Computed values

formula; system; theory; remark; Ti 2p3/2 BE (vs. E_F, one-point calibration to experiment) [eV]
clean C54-TiSi₂(001); "surface Ti atom (bonded to H and 8 Si, and to Si of the adsorbate; level with the adsorbate-free surface's top heavy atom; one of 2 alike) beside reacted SiH3Cl (split into SiH3 (on Si and Ti) and Cl (on Ti)), θ = 0.64 nm⁻²"; RPBE ΔSCF on r2SCAN+rVV10 geometries; "its lab check passed, but had no case like this; the thin slab distorts; the surface is metastable, as it has a lower form; its calibration, in a metal, may not carry over; other products may be lower"; 453.88
pristine TiN (100) facet; "surface Ti atom (bonded to 5 N, and to O of the adsorbate; 0.2 Å above the adsorbate-free surface's top heavy atom) beside the adsorbed product of the step H2O → OH* + H* (H2O dissociates at a bond to H), θ = 0.86 nm⁻²"; RPBE ΔSCF on r2SCAN+rVV10 geometries; "its lab check passed, but had no case like this; its calibration, in a metal, may not carry over; the product may have lower forms"; 455.51